Simulation summary

According to r2SCAN, of the electrons alone, at long wavelengths, ScB<sub>3</sub>O<sub>6</sub> (space group C2, #5) has a birefringence of 0.110 and a refractive index of 1.660.
At the r2SCAN+rVV10 level, Ba<sub>4</sub>Zn<sub>3</sub>Ga (space group Pmm2, #25) shows a net magnetic moment of 0.00 μB per atom.
According to an optimally tuned hybrid (PBE-based, with a spin-orbit correction), MgSbF<sub>5</sub> (space group P2<sub>1</sub>/c, #14) has a calculated excess of the least direct gap over the band gap, by the optimally tuned hybrid of 0.00 eV.
At the r²SCAN level, Ag<sub>3</sub>Au<sub>5</sub> (space group Cmmm, #65) shows a shear modulus of 26 GPa and a Young's modulus of 73 GPa.